When ZnCo$_2$O$_3$(O$_2$) (C2/m) is calculated with DFT (r2SCAN), the E$_f$ is -1.15 eV/atom.
We ran DFT (r2SCAN) on Pd$_2$Sn$_3$ (P6$_3$/mmc) and found that its E$_f$ is -0.40 eV/atom.
When Li$_2$Cu$_2$ZrSe$_4$ (I-42m) is calculated with DFT (r2SCAN), the E$_f$ is -0.99 eV/atom.
We ran DFT (r2SCAN) on Ca$_2$PF (P2/m) and found that its E$_f$ is -2.27 eV/atom.